According to HSE06-D3(BJ)//r²SCAN+rVV10 with a ωB97M-V cluster correction, the reaction BCl3(g) + H* → BCl2* + HCl(g) (exchange with a surface group; the two bonds swap partners) at a surface Si atom on H-passivated Si(111) (1.15 nm² supercell) (remark: not checked against measurements) has an adsorption energy before reaction (negative if bound) of -0.32 eV, a reaction energy (from the separated reactants to the separated products) of 0.56 eV, a reaction energy (from the separated reactants to the adsorbed products, before desorption) of 0.38 eV and a desorption energy of the gaseous product of 0.18 eV.